Compound & Case & Theory & Remark & Result \\
\hline
a free-standing (110) film of 8 cation layers cut from monoclinic (P21/c) HfO2 & at +1.5% biaxial strain, bare & one-shot HSE06 on r2SCAN+rVV10 orbitals and geometries & not checked against measurements; the k-mesh can miss a band edge & ionisation energy (mean of both faces) 6.89 eV; electron affinity (mean of both faces) 1.57 eV; calculated band gap (counting any surface states) 5.32 eV \\
cubic ZrO$_2$ (111) slab model (space group P$\bar{4}$3m, 5 cation layers, no substrate) & 45 Å² surface cell, 2 H$_2$O added to each of the top and bottom faces & r2SCAN+rVV10 & not checked against measurements; the film left that phase as it relaxed, and what it became depends on the search; sensitive to the arrangement of H; the k-mesh can miss a band edge & ionisation energy (face with the higher vacuum level) 6.82 eV; ionisation energy (face with the lower vacuum level) 6.59 eV; electron affinity (face with the higher vacuum level) 2.22 eV; electron affinity (face with the lower vacuum level) 1.99 eV; calculated band gap (counting any surface states) 4.60 eV \\
vacuum-separated Hf$_{0.5}$Zr$_{0.5}$O$_2$ (101) slab containing 5 cation planes and constructed from the tetragonal structure (space group P42/nmc) & indices based on a 3.6 × 3.6 × 5.2 Å unit cell, layered Hf/Zr ordering, 1 adsorbed NH$_3$ per face, 45 Å² surface cell & r2SCAN+rVV10 & not checked against measurements; it may have no barrier to the lower form; sensitive to the arrangement of H; only metastable; the k-mesh can miss a band edge & ionisation energy (face with the higher vacuum level) 5.80 eV; ionisation energy (face with the lower vacuum level) 5.60 eV; electron affinity (face with the higher vacuum level) 1.40 eV; electron affinity (face with the lower vacuum level) 1.20 eV; calculated band gap (counting any surface states) 4.40 eV \\